Simulation summary

At the r2SCAN+rVV10 level, Na$_{3}$Li$_{2}$Br$_{3}$Cl$_{2}$ in I4/mmm shows an n-type DOS effective mass of 0.39 m0, a N$_{C}$ (300 K) of 6e+18 per cm³, an energy separation to the next conduction band of 0.75 eV, a hole effective mass m$_{h}$* of 2.8 m0, a hole DOS mass m$_{dh}$ of 8.7 m0 and a 300 K effective density of valence-band states N$_{V}$ of 6.5e+20 per cm³. According to r²SCAN, Gd$_{3}$AgO$_{6}$ in P$\bar{1}$ has an n-type DOS effective mass of 2.0 m0, a N$_{C}$ (300 K) of 7.1e+19 per cm³, an E(next same-spin CB) − E(lowest CB) of 0.22 eV, a hole effective mass m$_{h}$* of 2.5 m0, a hole DOS mass m$_{dh}$ of 4.6 m0 and a 300 K effective density of valence-band states N$_{V}$ of 2.5e+20 per cm³. According to r2SCAN+U, TlMo$_{3}$O$_{8}$ in C2/m has an n-type DOS effective mass of 4.5 m0, a N$_{C}$ (300 K) of 2.4e+20 per cm³, an E(next same-spin CB) − E(lowest CB) of 0.08 eV, a hole effective mass m$_{h}$* of 3.4 m0, a hole DOS mass m$_{dh}$ of 7.4 m0 and a 300 K effective density of valence-band states N$_{V}$ of 5.1e+20 per cm³. At the r2SCAN+rVV10 level, Cs$_{2}$KBi in P6$_{3}$/mmc shows an n-type DOS effective mass of 0.16 m0, a N$_{C}$ (300 K) of 1.6e+18 per cm³, an energy separation to the next conduction band of 1.69 eV, a hole effective mass m$_{h}$* of 1.8 m0, a hole DOS mass m$_{dh}$ of 4.0 m0 and a 300 K effective density of valence-band states N$_{V}$ of 2e+20 per cm³.